Simulation summary

CsRe$_2$O$_6$ in Fd$\bar{3}$m / WC / magnetic moment: 0.22 μB/atom
IrP$_3$ in Im$\bar{3}$, constrained to the IrAs$_3$ lattice / HSEsol / calculated band gap: 0.81 eV
PbZrO3 in Pm-3m, on the lattice of PbTiO3 / MACE-MPA-0 (machine-learned potential) / shear modulus (Hill average): 97.43 GPa / Young's modulus (Hill average): 263.9 GPa / elastic constant C11: 576.7 GPa / elastic constant C12: 163.7 GPa / elastic constant C44: 55.79 GPa
NaLiSiH$_6$ in F$\bar{4}$3m, under uniaxial strain of +1% in the [111] direction / DFT-r2SCAN / lowest optical phonon at the zone centre (negative if imaginary): -136.8 cm⁻¹